First-principles data

| formula | case | method | remark | result |
|---|---|---|---|---|
| AlN in the NaCl (B1) structure containing 27.1% scandium on the metal sites | zero stress, one Al35Sc13N48 special quasirandom structure (SQS) | DFT (PBEsol) | the same calculation in r2SCAN+rVV10 missed its lab check | relative energy with respect to the wurtzite phase 61.6 meV per formula unit |
| reactant complex of the gas-phase ligand exchange Pt(MeCp)(CH3)3 + AlCl3 → Pt(MeCp)(CH3)2Cl + Al(CH3)Cl2 | spin multiplicity 1 | ωB97M-V//ωB97X-D3(BJ) | not checked against measurements | H_rel (298 K, separated reactants as zero) -53.0 kJ mol⁻¹ |
| Zn substituting for one Co atom at a depth of 4.3 Å in Co/Si-terminated CoSi(100) | - | BEEF-vdW on rescaled rev-vdW-DF2 geometries | the same calculation in rev-vdW-DF2 missed its lab check on pure metals; the clean slab may be magnetic | formation energy of substitutional Zn on the Co site, referenced to solid Zn and ferromagnetic solid Co 2.09 eV |
| gas-phase dissociation Ti(NEt2) → Ti + NEt2 | - | CCSD(T)//ωB97X-D3(BJ) | not checked against measurements; a ground state's spin is unsure | bond cleavage energy at 0 K 2.85 eV |
| clean Si0.5Ge0.5(001) surface with (2×1) periodicity | reaction Si2H6(g) → Si2H5* + H* (dissociative adsorption) at the two atoms of one dimer (bare Si and bare Si), 2.46 nm² surface cell | transition-state theory on rev-vdW-DF2//r2SCAN+rVV10 | r2SCAN+rVV10 missed its lab check on barriers; one random arrangement of the alloy | log rate (base 10, s⁻¹ per free site) with the gas at 1 Torr as the initial state, at 400 °C 2.7; log rate (base 10, s⁻¹ per free site) with the gas at 1 Torr as the initial state, at 600 °C 2.5; log rate (base 10, s⁻¹ per free site) with the gas at 1 Torr as the initial state, at 800 °C 2.4; log rate (base 10, s⁻¹ per free site) with the gas at 1 Torr as the initial state, at 1000 °C 2.3; log₁₀ of the first-order rate constant for reaction from the adsorbed state, in s⁻¹, at 400 °C 9.5; log₁₀ of the first-order rate constant for reaction from the adsorbed state, in s⁻¹, at 600 °C 10.0 |
| α-quartz silica | Vac_Si-As_Si associate, charge -3, atom: O with 1 As at 1.61 Å, 1.6 Å from the defect | r2SCAN ΔSCF | such values missed their lab check; an unsure alignment | O 1s core-electron binding energy shift (ΔCEBE) relative to the pristine lattice -3.72 eV; initial-state component of the oxygen 1s XPS chemical shift, referenced to the defect-free host -2.68 eV |
| rock-salt zirconium nitride | Mo_Zr defect | RPBE | not checked against measurements | principal value of the isotropic elastic dipole tensor, P (positive = expansive) -5.8 eV |
| amorphous InGaZnO4 quenched at 3 K/ps | Zn atom (with a share of the trapped electrons; neighbours O at 2.01, 2.07 and 2.07 Å; nearest metal Ga at 2.40 Å; 1.41 Å from the defect) at an O vacancy holding one H (charge -1; as H on metal; the missing O was bonded to 2 In and 1 Zn; nearest metals Zn at 1.4 Å, Ga at 1.5 Å, In at 2.4 Å, Zn at 2.9 Å and Zn at 3.5 Å) | DFT (r2SCAN) | a learned potential made the glass; metals trap two of the electrons, and in HSE06 such forms are almost never as stable as charge +1 | change in atomic-sphere s occupancy Δn_s (same atom, with the defect minus without) 0.08 |
| In-Ga-Zn oxide (amorphous, 1:3:2 metal atomic ratio) | 14 non-hydroxyl O atoms (those within 4 Å of the defect) at interstitial H (charge +1; as a hydroxyl; nearest metals Ga at 2.5 Å, In at 2.6 Å, Zn at 2.7 Å, Ga at 2.9 Å and Ga at 3.3 Å) | DFT (r2SCAN) | not checked against measurements; a learned potential made the glass; without the cell's charged background, about 0.2 eV higher per unit of positive charge | mean initial-state O 1s core-level shift (CLS) in binding energy vs. the same atoms without the defect 0.15 eV |
| 3C-SiC (F-43m) with Sb on 1.56% of the Si sites (7.6×10²⁰ cm⁻³) | periodic array of neutral dopants, at the undoped r2SCAN lattice, no spin-orbit coupling | DFT (r2SCAN) | not checked against measurements | VBM shift upon doping, with host-core alignment -0.031 eV; retained spectral weight at the valence band maximum (VBM) 99 %; antimony character of the valence band edge 0.5 %; host-core-aligned shift of the conduction band minimum (CBM) with doping -0.046 eV; Bloch spectral weight of the CB edge 99 %; Sb-projected weight of the conduction-band edge 4.6 % |
| elementary step SiH2I2* + * → SiHI2* + H* on Cu(111) | - | harmonic transition-state theory on rev-vdW-DF2 | this method missed its lab check on barriers; the barrier may be far too high, as the path may not begin at the reactant's lowest pose; it probably has a faster way to split; only an estimate, as no saddle converged; a reactant or product has no intact minimum | log10 of the reaction probability per gas-surface collision at 300 °C 0.0 |
| fluorinated α-Al2O3(0001) with 15.3 F/nm² | reaction Al(C2H5)3* → Al vacancy + Al(C2H5)3(g) at a top Al atom (originally bonded to 3 O and 3 F), 1.37 nm² surface cell | RPBE//r2SCAN+rVV10 | not checked against measurements | desorption energy of the volatile etch product -0.76 eV |
| gas-phase electron-impact dissociative ionization e + BH2(PH3) → BH(PH3)⁺ + H + 2e | - | B2GP-PLYP-D3(BJ)//ωB97X-D3(BJ) | not checked against measurements | thermodynamic threshold energy at 0 K 11.05 eV |
| sinoite (disilicon dinitride oxide) | Vac_N-C_N associate, charge +3, spin 1/2, about C1 symmetry, nucleus: C with 3 Si at 1.75 to 1.85 Å, part of the defect and with the most spin | hybrid DFT (HSE06) | - | isotropic ¹³C hyperfine coupling constant 74.4 MHz; dipolar ¹³C hyperfine coupling constant T (A∥ = a_iso + 2T) 68.7 MHz; Voronoi spin population of the atom 0.805 electrons; s-orbital spin population in the atom's PAW sphere 0.024 electrons; l = 1 component of the spin population in the atom's PAW sphere 0.387 electrons |
| SiH3(NMe2) adsorbed on 4H-SiC(0001), with one OH on each top Si atom | coverage 1.02 per nm², intact | r2SCAN+rVV10 | not checked against measurements; an idealized termination | adsorption energy, defined as E(adsorbate/surface) − E(surface) − E(free adsorbate) -0.54 eV |
| Al(C2H5)2(EtCp) adsorbed on Al/Co-terminated CoAl(110) | - | rev-vdW-DF2 | this method missed its lab check on binding energies | G_ads (harmonic), 10 Pa, 200 °C -1.43 eV; G_ads (harmonic), 10 Pa, 300 °C -1.08 eV; G_ads (harmonic), 10 Pa, 400 °C -0.74 eV |